Compound & System & Theory & HOMO energy level (E_HOMO) [eV] & LUMO energy level (E_LUMO, potentially a diffuse state) [eV] & Implicit-solvent free energy of solvation [kJ mol⁻¹] & Electric dipole moment with respect to the center of mass [D] \\
\hline
[Fe(HCO3)(OH)(H2O)4]⁺(aq) & octahedral, sextet, ligand bound by 1 O, protonated at O; ligand, in any protonation state: carbonate & ωB97M-V/SMD//B3LYP-D4 with no outer waters & -10.886 & -1.221 & -406.5 & 15.89 \\